formula  symmetry  system  method  remark  heat of formation [eV atom⁻¹]
NbSnS2Se2  C2/m  2D sheet, 1-layer-thick film  r2SCAN+D3(BJ)  -  -0.66
ruthenium iridium oxide RuIrO4  I41md  -  r2SCAN meta-GGA  -  -1.08
hafnium zirconium carbide Hf2ZrC3  I4/mmm  -  r2SCAN+SOC  doubtful: it includes the strain energy of another functional's geometry  -1.11
barium europium titanium oxide Ba3EuTi4O10  I4/mmm  -  GGA-PBEsol  -  -2.98
cesium rubidium potassium bromide CsRbK4Br6  C2/m  -  HSE06 hybrid DFT  doubtful: it includes the strain energy of another functional's geometry  -1.93
Fr4HgAsP  P21/m  -  PET-MAD-S 1.6 (machine-learned potential)  -  -0.44
Ca2Pb3As3O12Br  P63/m  -  DFT-LDA  doubtful: it includes the strain energy of another functional's geometry  -2.03
SnSi3C2Ge2  P3m1  -  r2SCAN meta-GGA  -  0.42
potassium palladium mercury chloride K2PdHg2Cl8  C2/m  -  HSE06 hybrid DFT  -  -1.15
Co5RuGe2Si  Amm2  -  optPBE-vdW  -  -0.11
Au3Ag2  P4/m  -  BEEF-vdW  doubtful: it includes the strain energy of another functional's geometry  -0.03
Sr3LiPd3  Cmcm  -  r2SCAN+SOC  doubtful: it includes the strain energy of another functional's geometry  -0.54
Sc4FeTe  C2/c  -  optB88-vdW  doubtful: it includes the strain energy of another functional's geometry  -0.51
ordered PtSe1.5S0.5  P-3m1  -  SCAN+rVV10  -  -0.52
hafnium manganese arsenide HfMn4As2  P42/mnm  -  HSE06 hybrid DFT  doubtful: it includes the strain energy of another functional's geometry  0.26
Ba5As2P  Ama2  -  GGA-PBEsol  -  -0.99
ordered AlAs0.6Sb0.4  Imm2  -  GGA-PBEsol  -  -0.28
Sr-La-Cu compound SrLa2Cu6  P6/mmm  -  BEEF-vdW  doubtful: it includes the strain energy of another functional's geometry  -0.19
6H-perovskite NaBa3Ru2O9  -  -  r2SCAN+rVV10  not the ground state; doubtful: it includes the strain energy of another functional's geometry  -2.18
ordered Ba0.75Ca0.25S  Cmmm  -  GAM  -  -1.80
hafnium zirconium nitride Hf2ZrN4  Cmcm  -  HSE06 hybrid DFT  -  -1.82
BeZnCd4Te6  Cm  -  AM05  doubtful: it includes the strain energy of another functional's geometry  -0.38
Cd2Sn2As3P  Fmm2  -  SevenNet-0 (machine-learned potential)  -  -0.14
AgInSeTe  Cc  -  GGA-PBEsol  -  -0.29